Simulation summary

At the RPBE level, O on N's site next to O on N's site in h-BN [P63/mmc] (at the measured lattice, charge 0, C1 symmetry, atom: the defect's O with the longer distance to its nearest B, with 2 B as neighbours) shows a highest single-atom vibrational wavenumber with all other atoms frozen of 934 1/cm.

According to r2SCAN, a free-standing (001) slab, 2.95 nm thick, of NbAs [No. 109] (20 atomic planes, asymmetric terminations, upper face ending in Nb and carrying ordered H adatoms at a coverage of 8.3 nm⁻², 300 K, in-plane transport along the less conducting <100> axis, site-projected within atomic spheres) (remark: magnetic here, unlike the bulk, perhaps spuriously; its moments are unsure; functionals differ widely on its moments; not relaxed again in its lowest spin state; another spin state competes) has a ballistic conductance projected onto layer 12 from the top (As), normalised to the total of 0.8 %, a ballistic conductance projected onto layer 13 from the top (Nb), normalised to the total of 5.3 %, a ballistic conductance projected onto layer 14 from the top (As), normalised to the total of 1.4 %, a ballistic conductance projected onto layer 15 from the top (Nb), normalised to the total of 9.4 %, a ballistic conductance projected onto layer 16 from the top (As), normalised to the total of 1.2 % and a ballistic conductance projected onto layer 17 from the top (Nb), normalised to the total of 8.1 %.

According to LDA on r²SCAN+rVV10 geometries, a freestanding (111)-oriented Hf₀.₅Zr₀.₅O₂ thin film 6 cation layers thick, cut from the ferroelectric orthorhombic Pca2_1 phase (polar axis c, Hf and Zr in alternate planes, with 1 × (OH⁻ added on the positive face and H⁺ added on the negative face), doped with 2 Gd for Hf and 1 O vacancy per 45 Å² cell, dopants in the outermost cation layer at the polarization's negative face) (remark: the same calculation in r2SCAN+rVV10 missed its lab check; includes a lasting rearrangement of the host; the doped film is only metastable with the dopants in the middle) has an E_seg relative to the slab center (negative favors segregation) of -0.716 eV per Gd.

According to HSE06 (relaxed in HSE06), interstitial oxygen in amorphous indium gallium zinc oxide (In:Ga:Zn = 2:1:2) (at a site where it rests at charge 0 as a peroxide ion, with O bonded to Ga at 1.97 Å, In at 2.24 Å, and O bonded to Zn at 1.98 Å, Zn at 2.00 Å, Zn at 2.43 Å) (remark: a learned potential made the glass; not checked against measurements, and a related check on crystals missed; one site in one model; a lower form exists; includes a lasting rearrangement of the glass) has an effective electron correlation energy (U) of -0.88 eV.